We ran r²SCAN on CaAg(SO4)2 (P-1, no. 2) and found that its V_zz(S) is -2.27 ×10²¹ V/m², its (V_xx − V_yy)/V_zz at the S site is 0.65, its absolute value of the nuclear quadrupole coupling constant of sulfur is 3.80 MHz and its position of the highest-frequency peak in the sulfur NQR spectrum is 2.03 MHz.